Calculated properties

r2SCAN molecular dynamics run on hydroxylated monoclinic ZrO2(-111), with 4.5 bridging OH per nm², recoil ejection of OH from the surface, kick along the outward normal to the group OH as a whole, which has 2 O-Zr bonds to the surface and whose O lies 0.39 Å below the highest atom, 1.33 nm² cell at 0 K (remark: not checked against measurements; the fragment may still share charge with the slab where its flight was stopped) finished: outward kinetic energy left to the OH once it has escaped (estimated after a recoil of 6.595 eV) = 0.17 eV